Task: estimate the r2SCAN+rVV10 result for a free-standing (100) film of 7 cation layers cut from antipolar orthorhombic (Pbca) HfO2 (indexed on a 10.0 × 5.2 × 5.0 Å cell, bare) (remark: this method missed its lab check).
Answer: bulk-referenced out-of-plane strain between cation planes 1 and 2 (labeled from the higher-vacuum-level side) -2.3 %, bulk-referenced out-of-plane strain between cation planes 2 and 3 (labeled from the higher-vacuum-level side) 0.1 %, bulk-referenced out-of-plane strain between cation planes 3 and 4 (labeled from the higher-vacuum-level side) -0.1 %, bulk-referenced out-of-plane strain between cation planes 4 and 5 (labeled from the higher-vacuum-level side) 0.0 %, bulk-referenced out-of-plane strain between cation planes 5 and 6 (labeled from the higher-vacuum-level side) -1.0 % and bulk-referenced out-of-plane strain between cation planes 6 and 7 (labeled from the higher-vacuum-level side) 5.0 %

Task: estimate the r2SCAN+rVV10 result for a polar o-phase (Pca21) Hf0.5Zr0.5O2 (010) film with 6 layers of metal ions and vacuum on both sides (polarization along the c axis, alternating Hf/Zr layers, coverage of 4 H2O per 27 Å² on each surface) (remark: not checked against measurements).
Answer: relative change in interlayer spacing from the bulk value for cation layers 1 and 2 (layer 1 at the surface, mean of the two faces) -0.9 %, relative change in interlayer spacing from the bulk value for cation layers 2 and 3 (layer 1 at the surface, mean of the two faces) 0.1 % and relative change in interlayer spacing from the bulk value for cation layers 3 and 4 (layer 1 at the surface, mean of the two faces) -0.1 %